Calculated properties

At the r2SCAN+rVV10//rev-vdW-DF2 level, the reaction C2H5* → C2H4* + H* on Mo(321) (remark: not checked against measurements) shows a reaction energy with each species adsorbed separately of -0.50 eV. According to PBE0-D3(BJ), the gas-phase reaction SiF3(OtBu) → SiF3(OH) + Me2C=CH2 (remark: not checked against measurements) has a ΔH^‡(298 K), single step of 196.7 kJ/mol and an entropy of activation at 298 K and 1 bar (one step) of 22 J/(mol K). According to RPBE ΔSCF on r2SCAN+rVV10 geometries, a surface Si atom (bonded to 4 Ni and Si, and to Zn of the adsorbate; 0.1 Å above the adsorbate-free surface's top heavy atom; one of 2 alike) beside intact adsorbed ZnMe2 on clean (010)-oriented NiSi surface (Pnma convention, b shorter than a and c) (coverage 0.89 per nm²) (remark: its lab check passed, but had no case like this; the thin slab distorts; the surface is metastable, as it has a lower form; at best metastable, as a reacted form is lower) has a Si 2p3/2 core-electron binding energy (CEBE) from E_F on a scale anchored to one measured line of 99.07 eV and an E_B(Si 2p3/2) − E_B(substrate Si 2p3/2) of -0.60 eV. At the B2GP-PLYP-D3(BJ)//ωB97X-D3(BJ) level, the electron-attachment-induced fragmentation of vapor-phase SF6 into SF5⁻ and neutral F (remark: not checked against measurements) shows a 0 K thermochemical limit for the reaction of 0.20 eV. At the r²SCAN level, the Mg_Si defect in Si-I (charge -2) shows a distance of the magnesium atom from its nominal lattice position of 0.00 Å. According to r2SCAN+rVV10//rev-vdW-DF2, adsorbed Ru(CO) on Ru(0001) with preadsorbed CO at 9.8 per nm² (1.02 nm² cell) (remark: the same calculation in rev-vdW-DF2 missed its lab check on clean surfaces; an adsorbed state may be short-lived) has an E_form using solid Ru and CH4, H2O and H2 gases as references of 3.39 eV and a change in adsorption energy relative to the clean surface (positive = weaker binding) of 0.95 eV. According to scalar-relativistic ωB97M-V, a pair of neutral Fe and Pt atoms in vacuum (lowest electronic state found, relative to the separate atoms) (remark: not checked against measurements) has a pair potential V(r) at r = 0.3 Å of 11051.6 eV, a pair potential V(r) at r = 0.35 Å of 7303.8 eV, a pair potential V(r) at r = 0.4 Å of 4943.9 eV, a pair potential V(r) at r = 0.45 Å of 3462.9 eV, a pair potential V(r) at r = 0.5 Å of 2493.1 eV and a pair potential V(r) at r = 0.6 Å of 1343.6 eV. At the HSE06+rVV10 on r2SCAN+rVV10 geometries level, isolated Ta atom on defective free-standing ML 1T-PtSe2 (one V_Se, upper Se sublayer) (remark: the same calculation in r2SCAN+rVV10 missed its lab check; may not be converged) shows an energy of the transition state for crossing the sheet, with the free atom as zero of -3.96 eV.